Tb$_3$Ir$_3$Ga$_8$ in Immm, orthorhombic by r2SCAN -> average Bader volume of Tb 16.8 Å3, average Bader volume of Ir 21.4 Å3, average Bader volume of Ga 17.1 Å3
TiTaAl in Pnma by r2SCAN -> average Bader volume of Ti 11.8 Å3, average Bader volume of Ta 22.7 Å3, average Bader volume of Al 15.8 Å3
Mg$_2$ScS$_3$ in P$\bar{3}$m1, trigonal by r2SCAN -> average Bader volume of Mg 5.6 Å3, average Bader volume of Sc 11.1 Å3, average Bader volume of S 27.9 Å3
PdAgAuSn$_2$ in P4/nmm, tetragonal by r2SCAN -> average Bader volume of Pd 20.7 Å3, average Bader volume of Ag 17.6 Å3, average Bader volume of Au 22.1 Å3, average Bader volume of Sn 20.2 Å3